Q: What does MACE-MPA-0 (machine-learned potential) give for SnSi2 (I-4m2)?
A: The volume is 25.0 Å³/atom.

Task: estimate the PBE result for AuCu I.
Answer: resistivity times mean free path, ρλ (mean over directions) 8.603 10⁻¹⁶ Ω m², resistivity times mean free path, ρλ (in the basal plane) 8.362 10⁻¹⁶ Ω m², resistivity times mean free path, ρλ (along c) 9.129 10⁻¹⁶ Ω m², Poisson's ratio (Hill average) 0.383, longitudinal speed of sound in a polycrystal 3.617 km/s and transverse speed of sound in a polycrystal 1.575 km/s